First-principles data

## bare Cu(111) surface, reaction [I]* + Hf(NMe2)4 → NMe2* + [I]Hf(NMe2)3 (Hf(NMe2)4 = tetrakis(dimethylamido)hafnium) at a full inhibitor layer of iodoethane (bound by EtI → C2H5* + I*; 2.7 per nm²), less one molecule per cell,, cell footprint 1.48 nm²
r2SCAN+rVV10 results
q_Bader of the reacting Cu atom at the transition state: 0.22 e
q_Bader of the reacting I atom at the transition state: -0.52 e
q_Bader of the reacting Hf atom at the transition state: 2.31 e
q_Bader of the reacting N atom at the transition state: -1.09 e